DFT results

Task: estimate the HSE result for interstitial-type H defect near the boundary of non-crystalline La₂O₃ on non-crystalline SiO₂ (4.0 Å from interface 1 in a-La₂O₃, bonded to 1 O for q = +2 and to 2 La for q = -1) (remark: one site in one model; the glass itself may hold the carrier; not converged with the cell's size; its depth differs with its charge; this method missed its lab check).
Answer: thermodynamic charge-state transition energy (+2/+1) measured from the valence band top of amorphous La₂O₃ 0.75 eV, trap depth below the conduction band of amorphous La₂O₃, +2/+1 transition 3.97 eV, thermodynamic charge-state transition energy (+2/+1) measured from the valence band top of amorphous SiO₂ 2.88 eV and trap depth below the conduction band of amorphous SiO₂, +2/+1 transition 4.60 eV

Q: What does TASK give for oxygen vacancy near the a-La₂O₃/a-HfO₂ interface (distance to interface 1 = 1.3 Å, in a-HfO₂, nearest neighbors 3 × Hf, 1 × La) (remark: one site in one model; the defect moves or rebonds away from this site; a lower structure may be missing; the same calculation in HSE06 missed its lab check)?
A: The thermodynamic charge-state transition energy (+2/0) measured from the valence band top of amorphous La₂O₃ is 3.69 eV.